## RhPd5 [Cmmm, No. 65], (100) facet, 7.7 Å film
r²SCAN+D3(BJ)-ATM results
surface energy per unit area: 2.10 J m-2

## Pd2AuCuSn4 [P-3m1, No. 164], (11-20) facet, 10.3 Å film
hybrid DFT (HSE06) results
remark: doubtful: it includes the strain energy of another functional's geometry
surface energy per unit area: 0.91 J m-2

## ScAgSe2 [P-3m1], (10-10) surface, 16.7 Å film
LAK results
remark: doubtful: it includes the strain energy of another functional's geometry
surface energy per unit area: 0.54 J m-2

## VRu2Zn [Fm-3m, No. 225], (110) facet, 4.2 Å film
SevenNet-0 (machine-learned potential) results
surface energy per unit area: 1.91 J m-2

## Tl2ZnF4 [I4/mmm, No. 139], (100) facet, 10.3 Å film
optB86b-vdW results
remark: doubtful: it includes the strain energy of another functional's geometry
surface energy per unit area: 0.45 J m-2

## TiTaIr2 [P4/mmm], (110) surface, 6.1 Å film
HISS results
remark: doubtful: it includes the strain energy of another functional's geometry
surface energy per unit area: 3.15 J m-2

## vanadium metal [Pm-3n, No. 223], (001) facet, 8.9 Å film
hybrid DFT (HSE06) results
remark: doubtful: it includes the strain energy of another functional's geometry
surface energy per unit area: 2.95 J m-2
observed: V (bcc, Im-3m): mean surface energy = 2.5 J/m²

## RuBiAs [P21/c, No. 14], (010) facet, 9.7 Å film
SG4 results
remark: doubtful: it includes the strain energy of another functional's geometry
surface energy per unit area: 1.05 J m-2

## CrAl3 [P63/mmc, No. 194], (0001) facet, 4.5 Å film
DFT (LDA) results
remark: doubtful
surface energy per unit area: 1.21 J m-2

## RaSrCdSb2 [Cmc21, No. 36], (110) facet, 9.4 Å film
DFT (r2SCAN) results
surface energy per unit area: 0.70 J m-2

## Mg2YAs2 [P-3m1], (0001) surface, 13.7 Å film
DFT (PBEsol) results
surface energy per unit area: 0.72 J m-2

## Rh2ZnIn2 [P4/mbm], (100) surface, 9.8 Å film
r²SCAN+SOC results
remark: doubtful: it includes the strain energy of another functional's geometry
surface energy per unit area: 1.76 J m-2

## thortveitite-type manganese(II) diarsenate, (110) facet, 10.4 Å film
DFT (r2SCAN) results
remark: not the ground state
surface energy per unit area: 0.50 J m-2

## Ta8Au [I4/mmm, No. 139], (110) facet, 20.4 Å film
DFT (r2SCAN) results
surface energy per unit area: 3.01 J m-2

## MnFeGe [Pmmn, No. 59], (010) facet, 5.7 Å film
DFT (PBEsol) results
surface energy per unit area: 2.17 J m-2

## Ta8V [I4/mmm, No. 139], (110) facet, 13.8 Å film
hybrid DFT (HSE06) results
remark: doubtful: it includes the strain energy of another functional's geometry
surface energy per unit area: 2.54 J m-2